Simulation summary

DFT-r2SCAN gives the bound P–vacancy pair, with the vacancy on the Si site, in Ni$_{3}$Si in Pm$\bar{3}$m (P next to 12 Ni) a lowest of the three local vibrational mode energies of P (host atoms fixed) of 24 meV, a ħω_2 of P in the frozen host (ω$_{1}$ ≤ ω$_{2}$ ≤ ω$_{3}$) of 24 meV and a highest P vibrational frequency ħω in the rigid-lattice approximation of 24 meV.